First-principles data

SevenNet-l3i5 (machine-learned potential) gives tetragonal lithium copper oxide LiCuO (I4/mmm) an energy relative to the Cmme structure of -147.3 meV/atom.

RPBE predicts that hexagonal Ti₃Pb intermetallic (P6₃/mmc) has a volume of 19.3 Å³ per atom.